DFT results

According to r2SCAN meta-GGA, Co₂AgP₂O₈ (space group P2₁/c) has a magnetization M of 0.00 Bohr magnetons per atom.
According to DFT (PBEsol), EuZnAlP₂ (space group P2₁/m) has a magnetization M of 1.40 Bohr magnetons per atom.
According to LDA (VWN), nickel dibromide (space group P-3m1) (C2/m before relaxation) has a magnetization M of 0.67 Bohr magnetons per atom.
According to DFT (PBE), Fe3Co5B4 (space group Amm2) (+3% uniaxial strain along [010], other dimensions held) has a magnetization M of 0.94 Bohr magnetons per atom.
According to LDA (VWN), NbFe₆Pb₆ (space group P6/mmm) has a magnetization M of 1.11 Bohr magnetons per atom.
At the r2SCAN meta-GGA level, iron thiophosphate (space group C2/m) (under biaxial strain of -1.2% in the (001) plane) (remark: not the ground state) shows a magnetization M of 0.00 Bohr magnetons per atom.
At the r2SCAN meta-GGA level, MnSnN2 (space group C2/m) shows a magnetization M of 0.00 Bohr magnetons per atom.
At the rVV10 level, Fe₅Ni₂Pt (space group Pm) (at a pressure of 6 GPa) shows a magnetization M of 1.68 Bohr magnetons per atom.
According to r2SCAN+rVV10, β-H₂CoO₂ (under biaxial strain of +1.6% in the (0001) plane) has a magnetization M of 0.60 Bohr magnetons per atom.
At the DFT (PBEsol) level, Mn2O3 (space group R-3c) (spins ferromagnetic) shows a magnetization M of 0.80 Bohr magnetons per atom.
According to DFT-LDA, HfTiCl₆ (space group P312) (at a pressure of 3 GPa) has a magnetization M of 0.25 Bohr magnetons per atom.
At the PBE+U level, 4H-barium manganese trioxide (remark: not the ground state) shows a magnetization M of 0.60 Bohr magnetons per atom.
At the DFT (PBE) level, a 2D sheet of CdNiTiTe₄ (in-plane εxx = εyy = +1%) shows a magnetization M of 0.05 Bohr magnetons per atom.
According to DFT (PBEsol), Ca₂RuSnO₆ (space group I4/m) has a magnetization M of 0.20 Bohr magnetons per atom.
At the r2SCAN meta-GGA level, TlNiSnO₄ (space group P-3m1) shows a magnetization M of 0.00 Bohr magnetons per atom.
According to PBE+U, BiMn₂CoO₆ (space group Cmc2₁) has a magnetization M of 0.40 Bohr magnetons per atom.
At the r2SCAN meta-GGA level, LiCr₃O₂F₆ (space group P2₁/c) shows a magnetization M of 0.25 Bohr magnetons per atom.
At the DFT (PBE) level, KCoO₄ (space group I4₁/a) (in the KRuO₄ lattice) shows a magnetization M of 0.33 Bohr magnetons per atom.
According to DFT (PBEsol), CsCrP2Se7 (space group C2) (+1% uniaxial strain along [100], other dimensions held) has a magnetization M of 0.27 Bohr magnetons per atom.
According to r2SCAN meta-GGA, PbNi₂O₃ (space group Cmmm) (at a pressure of 6 GPa) has a magnetization M of 0.20 Bohr magnetons per atom.
According to PW91, PdCo₂ (space group P-3m1) has a magnetization M of 1.26 Bohr magnetons per atom.
According to PBE+U, Gd3Pd20As6 (space group Fm-3m) has a magnetization M of 0.74 Bohr magnetons per atom.
At the r2SCAN meta-GGA level, Rb₃VO₃ (space group P2₁/c) shows a magnetization M of 0.00 Bohr magnetons per atom.
At the DFT (PBE) level, Mn₂OSe (space group R-3m) shows a magnetization M of 0.00 Bohr magnetons per atom.
At the DFT (PBE) level, BiMn₂ScO₆ (space group R3) shows a magnetization M of 0.80 Bohr magnetons per atom.
According to HSE06 hybrid DFT, SnNiPF (space group P4/mmm) has a magnetization M of 0.30 Bohr magnetons per atom.
At the LDA+U level, V2TaNbO8 (space group Immm) (spins ferromagnetic) shows a magnetization M of 0.33 Bohr magnetons per atom.
According to DFT (PBE), NiBSi₉C₉ (space group P3m1) has a magnetization M of 0.02 Bohr magnetons per atom.
At the r2SCAN meta-GGA level, FeCoCr4O8 (space group Imm2) shows a magnetization M of 0.07 Bohr magnetons per atom.
According to DFT (PBEsol), MnBO₃ (space group R-3c) has a magnetization M of 0.80 Bohr magnetons per atom.
At the DFT (PBEsol) level, iron(III) oxyfluoride (space group Pmn2₁) (under biaxial strain of -1.2% in the (001) plane) shows a magnetization M of 0.00 Bohr magnetons per atom.
According to DFT (PBEsol), CoFe (space group R-3m) (+1.5% uniaxial strain along [0001]) has a magnetization M of 2.01 Bohr magnetons per atom. Experiment gives unstrained CoFe (CuZn type, Pm-3m) a saturation moment per atom of 2.35 μB (0 K, ordered state).